DFT results

With PBEsol, we obtain for Al1 O4 V1 Zn1 (Imma) a formation energy of -2.4 eV/atom.

Calculations on ordered AlP0.4As0.6 (I-4m2) with r2SCAN+D3(BJ) yield a volume of 22 Å³/atom.

With PBEsol, we obtain for AgInSn (Amm2) a lowest optical phonon at the zone centre (negative if imaginary) of 42.46 cm⁻¹.

With sX-LDA, we obtain for ordered Zn0.25Mg0.75S0.75Se0.25 (R3m) (+1% biaxial strain in the (11-20) plane) a calculated smallest direct gap of 2.719 eV.

Calculations on MgRhCu2 (I-4m2) with r2SCAN yield a volume of 13 Å³/atom.

Calculations on K2Na2TiTe4 (C222) (+1% biaxial strain in the (100) plane) with HSE06 yield a volume of 43 Å³/atom.

With r2SCAN, we obtain for Co2SbAsSe2 (P21) a formation energy of -0.3 eV/atom.

Calculations on LiSrZnF6 (P312) (+0.75% biaxial strain in the (0001) plane) with r2SCAN yield a density of states within about 0.2 eV of the Fermi level of 1.044 states/eV per atom, an energy relative to the unstrained cell of 0.418 meV/atom and a mean in-plane stress, positive in tension of 0.619 GPa.